Crystal	Space group	Case	Functional	Remark	Surface energy [J/m2]
orthorhombic Ti5WRu6(001) surface	#71	t_film = 6.5 Å	PBEsol	-	2.7
YPdAs2	P4/nmm	(101) surface, 11.1 Å film	r2SCAN	doubtful: the cells may differ in a second way, such as a distortion that only some of them made, so their differences needn't come from the stated change	0.9
monoclinic AgZnGaSe3(010) surface	#8	t_film = 10.0 Å	HSE06	-	0.3
tetragonal Hf2TiO6(001) surface	#136	t_film = 4.7 Å	MACE-MPA-0 (machine-learned potential)	-	2.4
orthorhombic Fe5Ni6Ge(001) surface	#71	t_film = 5.2 Å	HSE06	doubtful: it includes the strain energy of another functional's geometry	2.1
orthorhombic ordered In0.6Ga0.2Al0.2Sb(100) surface	#44	t_film = 9.0 Å	HSE06	-	0.5
tetragonal BaAu2GaAl(100) surface	#119	t_film = 8.9 Å	PBEsol+D3	doubtful: it includes the strain energy of another functional's geometry	1.2
tetragonal TiRh5Zn2(100) surface	#139	t_film = 3.9 Å	HSE06	doubtful: it includes the strain energy of another functional's geometry	2.2
SrScIn	P4/nmm	(100) surface, 7.4 Å film	LDA	doubtful: it includes the strain energy of another functional's geometry	1.0
trigonal GaAlNP(11-20) surface	#156	t_film = 7.0 Å	PBEsol	-	0.5
cubic ScZrRuCo(110) surface	#216	t_film = 11.2 Å	PBEsol	-	2.1
rhombohedral Ti2NAs(11-20) surface	#160	t_film = 6.3 Å	HSE06	doubtful: it includes the strain energy of another functional's geometry	1.9